Calculated properties

| crystal | system | theory | remark | result |
|---|---|---|---|---|
| amorphous In-Zn mixed oxide with a molar In-to-Zn ratio of 5:1 | nearest metal to an H on metal at an O vacancy holding two H (charge +2) | LAK on r2SCAN geometries | such values missed their lab check, which had only other elements; a learned potential made the glass; some sites include a lasting rearrangement of the glass | size of the quadrupole coupling C_Q of ¹¹⁵In (mean over 4 sites where that is In) 168 MHz; size of the quadrupole coupling C_Q of ¹¹⁵In (lowest of 4 sites where that is In) 114 MHz; size of the quadrupole coupling C_Q of ¹¹⁵In (highest of 4 sites where that is In) 275 MHz; scatter (1σ) of the size of the quadrupole coupling C_Q of ¹¹⁵In (over 4 sites where that is In) 73 MHz |
| amorphous In-Ga mixed oxide with a molar In-to-Ga ratio of 2:1 | nearest metal to an H on metal at interstitial H (charge -1) | r2SCAN meta-GGA | such values missed their lab check, which had only other elements; a learned potential made the glass; some sites include a lasting rearrangement of the glass; most sites probably have a lower form | size of the quadrupole coupling C_Q of ¹¹⁵In (mean over 21 sites where that is In) 245 MHz; size of the quadrupole coupling C_Q of ¹¹⁵In (lowest of 21 sites where that is In) 88 MHz; size of the quadrupole coupling C_Q of ¹¹⁵In (highest of 21 sites where that is In) 446 MHz; scatter (1σ) of the size of the quadrupole coupling C_Q of ¹¹⁵In (over 21 sites where that is In) 91 MHz; size of the quadrupole coupling C_Q of ¹¹⁵In (mean over the 4 sites where it's bonded to 4 O and 1 H) 223 MHz; size of the quadrupole coupling C_Q of ¹¹⁵In (mean over the 14 sites where it's bonded to 5 O and 1 H) 245 MHz |
| amorphous In-Ga-Zn oxide (In:Ga:Zn = 1:1:4) | metal with a share of the trapped electrons at an O vacancy (charge 0) | r2SCAN meta-GGA | such values missed their lab check, which had only other elements; a learned potential made the glass; some sites may ionize in a larger cell | size of the quadrupole coupling C_Q of ¹¹⁵In (mean over 8 sites where that is In) 216 MHz; size of the quadrupole coupling C_Q of ¹¹⁵In (lowest of 8 sites where that is In) 104 MHz; size of the quadrupole coupling C_Q of ¹¹⁵In (highest of 8 sites where that is In) 367 MHz; scatter (1σ) of the size of the quadrupole coupling C_Q of ¹¹⁵In (over 8 sites where that is In) 88 MHz |
| amorphous In-Ga mixed oxide with a molar In-to-Ga ratio of 1:5 | metal with a share of the trapped electrons at an O vacancy (charge 0) | HSE06 on r2SCAN geometries | such values missed their lab check, which had only other elements; a learned potential made the glass; some sites include a lasting rearrangement of the glass | size of the quadrupole coupling C_Q of ¹¹⁵In (mean over 11 sites where that is In) 312 MHz; size of the quadrupole coupling C_Q of ¹¹⁵In (lowest of 11 sites where that is In) 201 MHz; size of the quadrupole coupling C_Q of ¹¹⁵In (highest of 11 sites where that is In) 419 MHz; scatter (1σ) of the size of the quadrupole coupling C_Q of ¹¹⁵In (over 11 sites where that is In) 70 MHz; size of the quadrupole coupling C_Q of ¹¹⁵In (mean over the 7 sites where it's bonded to 4 O) 312 MHz; size of the quadrupole coupling C_Q of ¹¹⁵In (mean over the 3 sites where it's bonded to 5 O) 308 MHz |
| amorphous In-Zn mixed oxide with a molar In-to-Zn ratio of 1:1 | nearest metal to an H on metal at interstitial H (charge -1) | HSE06 on r2SCAN geometries | such values missed their lab check, which had only other elements; a learned potential made the glass; some sites aren't minima in HSE06; some sites include a lasting rearrangement of the glass; most sites probably have a lower form | size of the quadrupole coupling C_Q of ¹¹⁵In (mean over 11 sites where that is In) 264 MHz; size of the quadrupole coupling C_Q of ¹¹⁵In (lowest of 11 sites where that is In) 154 MHz; size of the quadrupole coupling C_Q of ¹¹⁵In (highest of 11 sites where that is In) 435 MHz; scatter (1σ) of the size of the quadrupole coupling C_Q of ¹¹⁵In (over 11 sites where that is In) 89 MHz; size of the quadrupole coupling C_Q of ¹¹⁵In (mean over the 5 sites where it's bonded to 4 O and 1 H) 257 MHz; size of the quadrupole coupling C_Q of ¹¹⁵In (mean over the 5 sites where it's bonded to 5 O and 1 H) 293 MHz |
| amorphous In-Zn oxide (In:Zn = 2:1) | metal with a share of the trapped electrons at an O vacancy (charge 0) | LAK on r2SCAN geometries | such values missed their lab check, which had only other elements; a learned potential made the glass; some sites may ionize in a larger cell; some sites aren't minima in HSE06; some sites include a lasting rearrangement of the glass | size of the quadrupole coupling C_Q of ¹¹⁵In (mean over 34 sites where that is In) 223 MHz; size of the quadrupole coupling C_Q of ¹¹⁵In (lowest of 34 sites where that is In) 107 MHz; size of the quadrupole coupling C_Q of ¹¹⁵In (highest of 34 sites where that is In) 435 MHz; scatter (1σ) of the size of the quadrupole coupling C_Q of ¹¹⁵In (over 34 sites where that is In) 78 MHz; size of the quadrupole coupling C_Q of ¹¹⁵In (mean over the 9 sites where it's bonded to 3 O) 260 MHz; size of the quadrupole coupling C_Q of ¹¹⁵In (mean over the 22 sites where it's bonded to 4 O) 221 MHz |
| amorphous In-Ga-Zn-O (In:Ga:Zn = 2:1:2) | nearest metal to an H on metal at an O vacancy holding one H (charge -1; with two electrons trapped on metals) | HSE06 on r2SCAN geometries | such values missed their lab check, which had only other elements; a learned potential made the glass; most sites may ionize in a larger cell; some sites aren't minima in HSE06; some sites include a lasting rearrangement of the glass; most sites are probably less stable than at charge +1 | size of the quadrupole coupling C_Q of ¹¹⁵In (mean over 10 sites where that is In) 287 MHz; size of the quadrupole coupling C_Q of ¹¹⁵In (lowest of 10 sites where that is In) 164 MHz; size of the quadrupole coupling C_Q of ¹¹⁵In (highest of 10 sites where that is In) 523 MHz; scatter (1σ) of the size of the quadrupole coupling C_Q of ¹¹⁵In (over 10 sites where that is In) 116 MHz; size of the quadrupole coupling C_Q of ¹¹⁵In (mean over the 3 sites where it's bonded to 4 O and 1 H) 333 MHz; size of the quadrupole coupling C_Q of ¹¹⁵In (mean over the 7 sites where it's bonded to 5 O and 1 H) 267 MHz |
| amorphous In-Ga-Zn-O (In:Ga:Zn = 2:1:3) | metal with a share of the trapped electrons at an O vacancy (charge 0) | HSE06 on r2SCAN geometries | such values missed their lab check, which had only other elements; a learned potential made the glass; some sites may ionize in a larger cell; some sites include a lasting rearrangement of the glass | size of the quadrupole coupling C_Q of ¹¹⁵In (mean over 24 sites where that is In) 256 MHz; size of the quadrupole coupling C_Q of ¹¹⁵In (lowest of 24 sites where that is In) 82 MHz; size of the quadrupole coupling C_Q of ¹¹⁵In (highest of 24 sites where that is In) 472 MHz; scatter (1σ) of the size of the quadrupole coupling C_Q of ¹¹⁵In (over 24 sites where that is In) 98 MHz; size of the quadrupole coupling C_Q of ¹¹⁵In (mean over the 4 sites where it's bonded to 3 O) 336 MHz; size of the quadrupole coupling C_Q of ¹¹⁵In (mean over the 15 sites where it's bonded to 4 O) 241 MHz |
| amorphous In-Ga-Zn-O (In:Ga:Zn = 4:1:1) | nearest metal to an H on metal at interstitial H (charge -1) | LAK on r2SCAN geometries | such values missed their lab check, which had only other elements; a learned potential made the glass; some sites aren't minima in HSE06; some sites include a lasting rearrangement of the glass; most sites probably have a lower form | size of the quadrupole coupling C_Q of ¹¹⁵In (mean over 15 sites where that is In) 253 MHz; size of the quadrupole coupling C_Q of ¹¹⁵In (lowest of 15 sites where that is In) 166 MHz; size of the quadrupole coupling C_Q of ¹¹⁵In (highest of 15 sites where that is In) 376 MHz; scatter (1σ) of the size of the quadrupole coupling C_Q of ¹¹⁵In (over 15 sites where that is In) 65 MHz; size of the quadrupole coupling C_Q of ¹¹⁵In (mean over the 9 sites where it's bonded to 4 O and 1 H) 238 MHz |
| amorphous phase of InGaZnO₄ (270 K/ps quench) | metal atom (of those within 4 Å) whose 1s level changes most at an O vacancy (charge +2) | r2SCAN meta-GGA | such values missed their lab check, which had only other elements; a learned potential made the glass; some sites aren't minima in HSE06; some sites include a lasting rearrangement of the glass | size of the quadrupole coupling C_Q of ¹¹⁵In (mean over 14 sites where that is In) 289 MHz; size of the quadrupole coupling C_Q of ¹¹⁵In (lowest of 14 sites where that is In) 131 MHz; size of the quadrupole coupling C_Q of ¹¹⁵In (highest of 14 sites where that is In) 504 MHz; scatter (1σ) of the size of the quadrupole coupling C_Q of ¹¹⁵In (over 14 sites where that is In) 100 MHz; size of the quadrupole coupling C_Q of ¹¹⁵In (mean over the 8 sites where it's bonded to 5 O) 272 MHz |
| amorphous In-Ga-Zn-O (In:Ga:Zn = 5:1:6) | metal with a share of the trapped electrons at interstitial H (charge -1; with two electrons trapped on metals) | HSE06 on r2SCAN geometries | such values missed their lab check, which had only other elements; a learned potential made the glass; most sites may ionize in a larger cell; some sites aren't minima in HSE06; most sites include a lasting rearrangement of the glass; most sites are probably less stable than at charge +1 | size of the quadrupole coupling C_Q of ¹¹⁵In (mean over 34 sites where that is In) 310 MHz; size of the quadrupole coupling C_Q of ¹¹⁵In (lowest of 34 sites where that is In) 88 MHz; size of the quadrupole coupling C_Q of ¹¹⁵In (highest of 34 sites where that is In) 555 MHz; scatter (1σ) of the size of the quadrupole coupling C_Q of ¹¹⁵In (over 34 sites where that is In) 91 MHz; size of the quadrupole coupling C_Q of ¹¹⁵In (mean over the 13 sites where it's bonded to 3 O) 320 MHz; size of the quadrupole coupling C_Q of ¹¹⁵In (mean over the 15 sites where it's bonded to 4 O) 308 MHz |
| amorphous In-Ga-Zn-O (In:Ga:Zn = 3:1:2) | metal atom (of those within 4 Å) whose 1s level changes most at interstitial H (charge +1) | HSE06 on r2SCAN geometries | such values missed their lab check, which had only other elements; a learned potential made the glass; some sites aren't minima in HSE06; some sites include a lasting rearrangement of the glass | size of the quadrupole coupling C_Q of ¹¹⁵In (mean over 11 sites where that is In) 247 MHz; size of the quadrupole coupling C_Q of ¹¹⁵In (lowest of 11 sites where that is In) 127 MHz; size of the quadrupole coupling C_Q of ¹¹⁵In (highest of 11 sites where that is In) 342 MHz; scatter (1σ) of the size of the quadrupole coupling C_Q of ¹¹⁵In (over 11 sites where that is In) 76 MHz; size of the quadrupole coupling C_Q of ¹¹⁵In (mean over the 5 sites where it's bonded to 5 O) 265 MHz |